DFT results

| crystal | system | method | remark | result |
|---|---|---|---|---|
| polar o-phase HfO2 (Pca2_1) doped with Y on 6.25% of cation sites, with 1.56% of the O sites vacant for charge compensation and a further 1.56% vacant uncompensated | fully relaxed (zero stress), one Hf30Y2O62 SQS realization, single ferroelectric domain, Voigt axes 1 ∥ long lattice vector and 3 ∥ P counted from fluorite | DFT-PBEsol | not checked against measurements | piezoelectric stress constant e33 -1.34 C/m²; piezoelectric stress constant e31 -1.21 C/m²; piezoelectric stress constant e32 -1.27 C/m²; piezoelectric stress constant e15 -0.16 C/m²; piezoelectric stress constant e24 0.69 C/m² |
| Pca2₁ HfO2 with 6.25% Sn on the cation sites | single-domain (001) epitaxial film at +2% in-plane biaxial strain, single Hf30Sn2O64 SQS, 1 ∥ long axis, 3 ∥ polarization defined relative to the fluorite phase | DFT-r2SCAN | not checked against measurements | piezoelectric stress constant e33 -2.37 C/m²; piezoelectric stress constant e31 -4.19 C/m²; piezoelectric stress constant e32 -2.16 C/m²; piezoelectric stress constant e15 -0.78 C/m²; piezoelectric stress constant e24 0.32 C/m² |
| wurtzite-type AlN with magnesium substituted on 4.17% and titanium on 4.17% of the cation sites | zero stress, one Al44Mg2Ti2N48 special quasirandom structure (SQS), single-domain | DFT-PBEsol | not checked against measurements | piezoelectric stress constant e33 1.69 C/m²; piezoelectric stress constant e31 -0.63 C/m²; piezoelectric stress constant e15 -0.32 C/m²; effective piezoelectric stress coefficient e31,f of a clamped film -1.21 C/m² |
| scandium-doped wurtzite AlN (33.3% of cation sites) with dopants filling consecutive basal planes in turn | Al32Sc16N48 periodic cell, no epitaxial constraint, relaxed lattice, free of domain walls | DFT-PBEsol | - | piezoelectric stress constant e33 1.73 C/m²; piezoelectric stress constant e31 -0.56 C/m²; piezoelectric stress constant e15 -0.38 C/m²; effective piezoelectric stress coefficient e31,f of a clamped film -1.44 C/m² |
| wurtzite-type GaN with magnesium substituted on 16.7% and zirconium on 16.7% of the cation sites | zero stress, one Ga32Mg8Zr8N48 special quasirandom structure (SQS), single-domain | DFT-HSE06 | not checked against measurements | piezoelectric stress constant e33 1.76 C/m²; piezoelectric stress constant e31 -0.49 C/m²; piezoelectric stress constant e15 -0.27 C/m²; effective piezoelectric stress coefficient e31,f of a clamped film -1.28 C/m² |
| wurtzite BeO doped with 16.7% Zn on the cation sites | zero stress, one Be40Zn8O48 special quasirandom structure (SQS), single-domain | DFT-HSE06 | not checked against measurements | piezoelectric stress constant e33 0.42 C/m²; piezoelectric stress constant e31 -0.26 C/m²; piezoelectric stress constant e15 -0.11 C/m²; effective piezoelectric stress coefficient e31,f of a clamped film -0.37 C/m² |
| polar orthorhombic HfO2 (space group 29) with cation-site Gd at 12.5% and compensating O vacancies on 3.12% of the O sublattice | single-domain (111) epitaxial film at +2% in-plane biaxial strain, single Hf28Gd4O62 SQS, 1 ∥ long axis, 3 ∥ polarization defined relative to the fluorite phase | DFT-r2SCAN | not checked against measurements; the polar phase is strongly distorted; functionals disagree widely | piezoelectric stress constant e33 -0.06 C/m² |
| wurtzite Al0.67Sc0.33N with C and O substituting for 4.17% and 4.17% of the anions, respectively | zero stress, one Al32Sc16C2N44O2 special quasirandom structure (SQS), single-domain | DFT (LDA) | not checked against measurements | piezoelectric stress constant e33 2.95 C/m²; piezoelectric stress constant e31 -0.83 C/m²; piezoelectric stress constant e15 -0.26 C/m²; effective piezoelectric stress coefficient e31,f of a clamped film -2.96 C/m² |
| wurtzite ZnO with Li on 8.33% of the cation sites and In on 8.33% of the cation sites | stress-free, one quasi-random Zn40Li4In4O48 cell, single domain | DFT (LDA) | not checked against measurements; the gap is narrow, which makes responses unsure | piezoelectric stress constant e33 1.29 C/m²; piezoelectric stress constant e31 -0.77 C/m²; piezoelectric stress constant e15 -0.54 C/m²; effective piezoelectric stress coefficient e31,f of a clamped film -1.51 C/m² |
| wurtzite-type GaN with magnesium substituted on 8.33% and germanium on 8.33% of the cation sites | zero stress, one Ga40Mg4Ge4N48 special quasirandom structure (SQS), single-domain | DFT (LDA) | not checked against measurements | piezoelectric stress constant e33 0.86 C/m²; piezoelectric stress constant e31 -0.47 C/m²; piezoelectric stress constant e15 -0.33 C/m²; effective piezoelectric stress coefficient e31,f of a clamped film -0.70 C/m² |
| polar o-phase HfO2 (Pca2_1) doped with Al on 6.25% of cation sites, with 1.56% of the O sites vacant for charge compensation and a further 1.56% vacant uncompensated | fully relaxed (zero stress), one Hf30Al2O62 SQS realization, single ferroelectric domain, Voigt axes 1 ∥ long lattice vector and 3 ∥ P counted from fluorite | DFT-PBEsol | not checked against measurements | piezoelectric stress constant e33 -1.35 C/m²; piezoelectric stress constant e31 -1.71 C/m²; piezoelectric stress constant e32 -1.31 C/m²; piezoelectric stress constant e15 -0.39 C/m²; piezoelectric stress constant e24 0.78 C/m² |
| Pca2₁ ZrO2 with 12.5% Ti on the cation sites | single-domain (001) epitaxial film at +2% in-plane biaxial strain, single Zr28Ti4O64 SQS, 1 ∥ long axis, 3 ∥ polarization defined relative to the fluorite phase | DFT-PBEsol | not checked against measurements | piezoelectric stress constant e33 -4.00 C/m²; piezoelectric stress constant e31 -6.52 C/m²; piezoelectric stress constant e32 -4.79 C/m²; piezoelectric stress constant e15 -0.54 C/m²; piezoelectric stress constant e24 0.45 C/m² |
| wurtzite-type GaN with zinc substituted on 8.33% and tantalum on 4.17% of the cation sites | zero stress, one Ga42Zn4Ta2N48 special quasirandom structure (SQS), single-domain | DFT-r2SCAN | not checked against measurements | piezoelectric stress constant e33 0.79 C/m²; piezoelectric stress constant e31 -0.38 C/m²; piezoelectric stress constant e15 -0.26 C/m²; effective piezoelectric stress coefficient e31,f of a clamped film -0.60 C/m² |
| wurtzite-type AlN with boron substituted on 4.17% and lutetium on 4.17% of the cation sites | zero stress, one Al44B2Lu2N48 special quasirandom structure (SQS), single-domain | DFT (LDA) | not checked against measurements | piezoelectric stress constant e33 1.66 C/m²; piezoelectric stress constant e31 -0.64 C/m²; piezoelectric stress constant e15 -0.35 C/m²; effective piezoelectric stress coefficient e31,f of a clamped film -1.20 C/m² |
| Hf0.5Zr0.5O2 (polar orthorhombic, Pca2_1) co-doped with Gd on 12.5% and Ge on 6.25% of cation sites, with charge-compensating vacancies on 3.12% of the O sublattice | fully relaxed (zero stress), one Hf13Zr13Gd4Ge2O62 SQS realization, single ferroelectric domain, Voigt axes 1 ∥ long lattice vector and 3 ∥ P counted from fluorite | DFT (LDA) | not checked against measurements | piezoelectric stress constant e33 -0.70 C/m²; piezoelectric stress constant e31 0.40 C/m²; piezoelectric stress constant e32 -0.56 C/m²; piezoelectric stress constant e15 0.54 C/m²; piezoelectric stress constant e24 1.04 C/m² |
| wurtzite AlN with C and O substituting for 4.17% and 4.17% of the anions, respectively | Al48C2N44O2 periodic cell, no epitaxial constraint, relaxed lattice, free of domain walls | DFT-PBEsol | not checked against measurements | piezoelectric stress constant e33 1.68 C/m²; piezoelectric stress constant e31 -0.65 C/m²; piezoelectric stress constant e15 -0.33 C/m²; effective piezoelectric stress coefficient e31,f of a clamped film -1.18 C/m² |